Calculated properties

When tetragonal LaPtSi (I41md) (-1.5% biaxial strain in the (001) plane) is calculated with r2SCAN, the lowest optical phonon at the zone centre (negative if imaginary) is 74.60 cm⁻¹.